Crystal, System, Method, Remark, Result
neutral O atom interacting with a neutral Kr atom in vacuum, "lowest state found, E(AB) − E(A) − E(B)", scalar-relativistic LDA, not checked against measurements, V(r = 0.45 Å) 820.2 eV; V(r = 0.5 Å) 607.7 eV; V(r = 0.6 Å) 353.1 eV; V(r = 0.7 Å) 211.0 eV; V(r = 0.8 Å) 123.9 eV; V(r = 0.9 Å) 71.41 eV
yttrium-doped wurtzite Al0.67Sc0.33N (8.33% of cation sites), "(0001) film, +1% epitaxial strain, one Al28Sc16Y4N48 SQS supercell", r2SCAN+rVV10, not checked against measurements, c-axis longitudinal acoustic velocity with piezoelectric stiffening 8.20 km s⁻¹